Simulation summary

crystal & system & theory & remark & C_Q(⁶⁷Zn) [MHz] & η (EFG) \\
\hline
a-Ga-Zn-O (cation ratio Ga:Zn = 1:5) & Zn atom (bonded to 4 O at 1.91 to 2.08 Å) (the higher in coupling of 2 such), quenched structure 4, no defects & r2SCAN & such values missed their lab check; a learned potential made the glass & 29.9 & 0.51 \\